Crystal & Space group & System & Theory & Remark & Result \\
\hline
titanium orthosilicate & I-4 & - & rigid-ion Morse (force field) & doubtful & formation energy referenced to the I-42d phases of SiO$_2$ and TiO$_2$ 11.85 meV atom⁻¹ \\
Hf$_2$Cd(001) slab & I4/mmm & thickness t = 20.6 Å & LDA & - & density of states within about 0.2 eV of the Fermi energy 1.021 states/eV per atom \\